Calculated properties

[r2SCAN on HSE06 geometries] zincite (ZnO), V_{O} center, charge +1, spin 1/2, about C3v symmetry, nucleus: Zn with 4 O at 1.96 to 2.01 Å, 5.26 Å from the atom with the most spin, mean of 3 alike (remark: this charge is never the stable one; the isotropic part lacks core polarization): isotropic ⁶⁷Zn hyperfine coupling a = 2.12 MHz, axial ⁶⁷Zn hyperfine coupling b (A∥ = a + 2b) = 0.31 MHz